Task: estimate the transition-state theory on rev-vdW-DF2//r2SCAN+rVV10 result for tetrakis(dimethylamido)hafnium adsorbed on a full inhibitor layer of butanal (bound by butanal → C4H7O* + ½ H2; 5.6 per nm²), less one molecule per cell, on TiN (100), bare (1.78 nm² surface unit cell, gas-phase pressure of 10 Pa) (remark: not checked against measurements; with estimated vibrations).
Answer: log10 of the equilibrium fractional coverage by the intact molecule, ignoring reactions (250 °C) -9.7

Task: estimate the transition-state theory on optB88-vdW//r2SCAN+rVV10 result for HfCl4 adsorbed on a full inhibitor layer of butylamine (bound by BuNH2 + OH* → C4H10N* + H2O; 4.2 per nm²), less one molecule per cell, on a-HfO2 with a surface OH coverage of 6.7 per nm² (1.19 nm² surface unit cell, gas-phase pressure of 10 Pa) (remark: not checked against measurements; one patch of a glass that a learned potential made; with estimated vibrations).
Answer: log10 of the equilibrium fractional coverage by the intact molecule, ignoring reactions (250 °C) 0.0

Task: estimate the transition-state theory on optB88-vdW//r2SCAN+rVV10 result for tetrakis(dimethylamido)titanium adsorbed on a-Al2O3 with a surface OH coverage of 7.2 per nm² (1.11 nm² surface unit cell, gas-phase pressure of 10 Pa) (remark: not checked against measurements; one patch of a glass that a learned potential made; the slab has a lower form).
Answer: log10 of the equilibrium fractional coverage by the intact molecule, ignoring reactions (250 °C) -3.2

Task: estimate the transition-state theory on rev-vdW-DF2//r2SCAN+rVV10 result for bis(tert-butylimido)bis(dimethylamido)molybdenum adsorbed on a full inhibitor layer of acetic acid (bound by AcOH + NH2* → C2H3O2* + NH3; 4.3 per nm²) on amorphous Si3N4 with 4.3 NH2 and 4.3 NH per nm² (1.16 nm² cell, gas at 10 Pa) (remark: not checked against measurements; crowded by its periodic images; one patch of a glass that a learned potential made; the slab has a lower form; with estimated vibrations).
Answer: log10 of the equilibrium fractional coverage by the intact molecule, ignoring reactions (250 °C) -8.9

Task: estimate the transition-state theory on optB88-vdW//r2SCAN+rVV10 result for (1-ethyl-1,4-cyclohexadiene)(ethylbenzene)ruthenium adsorbed on a full inhibitor layer of butanal (bound by butanal → C4H7O* + ½ H2; 3.8 per nm²), less one molecule per cell, on bare Ru(0001) surface (1.57 nm² surface unit cell, gas-phase pressure of 10 Pa) (remark: not checked against measurements; with estimated vibrations).
Answer: log10 of the equilibrium fractional coverage by the intact molecule, ignoring reactions (250 °C) -5.4

Task: estimate the transition-state theory on HSE06-D3(BJ)//r2SCAN+rVV10 result for tetrakis(dimethylamido)hafnium adsorbed on a full inhibitor layer of (dimethylamino)trimethylsilane (bound by SiMe3(NMe2) + H* → SiC3H9* + C2H7N; 3.9 per nm²) on a-Ta2O5 with a surface OH coverage of 4.7 per nm² (1.27 nm² surface unit cell, gas-phase pressure of 10 Pa) (remark: not checked against measurements; one patch of a glass that a learned potential made; the slab has a lower form; with estimated vibrations).
Answer: log10 of the equilibrium fractional coverage by the intact molecule, ignoring reactions (250 °C) -8.7

Task: estimate the transition-state theory on r2SCAN+rVV10 result for HfCl4 adsorbed on a full inhibitor layer of HCOOH (bound by HCOOH + OH* → CHO2* + H2O; 4.1 per nm²), less one molecule per cell, on amorphous SiO2 with 4.1 OH per nm² (1.45 nm² cell, gas at 10 Pa) (remark: not checked against measurements; one patch of a glass that a learned potential made; the slab has a lower form; with estimated vibrations).
Answer: log10 of the equilibrium fractional coverage by the intact molecule, ignoring reactions (250 °C) -2.2

Task: estimate the transition-state theory on HSE06-D3(BJ)//r2SCAN+rVV10 result for tricarbonyl(trimethylenemethane)ruthenium adsorbed on a full inhibitor layer of trimethoxy(propyl)silane (bound by Si(nPr)(OMe)3 + H* → SiC5H13O2* + CH4O; 2.0 per nm²), less one molecule per cell, on a-WO3 with 4.1 OH/nm² (W native oxide model) (1.46 nm² surface unit cell, gas-phase pressure of 10 Pa) (remark: not checked against measurements; one patch of a glass that a learned potential made; with estimated vibrations).
Answer: log10 of the equilibrium fractional coverage by the intact molecule, ignoring reactions (250 °C) -6.0

Task: estimate the transition-state theory on optB88-vdW//r2SCAN+rVV10 result for WCl5 adsorbed on a full inhibitor layer of (dimethylamino)trimethylsilane (bound by SiMe3(NMe2) → SiC5H14N* + ½ H2; 2.0 per nm²), less one molecule per cell, on bare W(110) surface (1.48 nm² surface unit cell, gas-phase pressure of 10 Pa) (remark: not checked against measurements; with estimated vibrations).
Answer: log10 of the equilibrium fractional coverage by the intact molecule, ignoring reactions (400 °C) 0.0

Task: estimate the transition-state theory on rev-vdW-DF2//r2SCAN+rVV10 result for MoCl5 adsorbed on a full inhibitor layer of aniline (bound by aniline + OH* → C6H6N* + H2O; 4.2 per nm²) on OH-covered Cu2O(100) (5.6 bridging OH per nm²), a model for native Cu oxide (1.43 nm² surface unit cell, gas-phase pressure of 10 Pa) (remark: not checked against measurements; the adsorbed precursor is ionized, so this holds only at about one per cell; with estimated vibrations).
Answer: log10 of the equilibrium fractional coverage by the intact molecule, ignoring reactions (400 °C) -7.9

Q: What does transition-state theory on r2SCAN+rVV10 give for bis(tert-butylimido)bis(dimethylamido)molybdenum adsorbed on a full inhibitor layer of aniline (bound by aniline → C6H6N* + ½ H2; 2.6 per nm²) on bare Mo(110) surface (1.54 nm² surface unit cell, gas-phase pressure of 10 Pa) (remark: not checked against measurements; with estimated vibrations)?
A: The log10 of the equilibrium fractional coverage by the intact molecule, ignoring reactions (250 °C) is -7.6.

Q: What does transition-state theory on rev-vdW-DF2//r2SCAN+rVV10 give for HfCl4 adsorbed on a full inhibitor layer of pyridine (bound by pyridine → C5H4N* + ½ H2; 4.7 per nm²), less one molecule per cell, on bare Cu(111) (1.48 nm² cell, gas at 10 Pa) (remark: not checked against measurements; it binds more strongly between the inhibitors; rates may be too high at low temperature; with estimated vibrations)?
A: The log10 of the equilibrium fractional coverage by the intact molecule, ignoring reactions (250 °C) is -7.1.

Task: estimate the transition-state theory on optB88-vdW//r2SCAN+rVV10 result for (dimethylamino)trimethylsilane adsorbed on Ge(100)-(2×1):H with one H per dimer atom (1.28 nm² surface unit cell, gas-phase pressure of 10 Pa) (remark: not checked against measurements).
Answer: log10 of the equilibrium fractional coverage by the intact molecule, ignoring reactions (250 °C) -7.7

Q: What does transition-state theory on rev-vdW-DF2//r2SCAN+rVV10 give for Si2H6 adsorbed on H-terminated Si0.5Ge0.5(100)-(2×1) (one H per dimer atom) (1.22 nm² surface unit cell, gas-phase pressure of 10 Pa) (remark: not checked against measurements; one random arrangement of the alloy)?
A: The log10 of the equilibrium fractional coverage by the intact molecule, ignoring reactions (250 °C) is -8.8.

Q: What does transition-state theory on optB88-vdW//r2SCAN+rVV10 give for MoOCl4 adsorbed on a-TiO2 with a surface OH coverage of 4.1 per nm² (1.46 nm² surface unit cell, gas-phase pressure of 10 Pa) (remark: not checked against measurements; one patch of a glass that a learned potential made)?
A: The log10 of the equilibrium fractional coverage by the intact molecule, ignoring reactions (250 °C) is -3.5.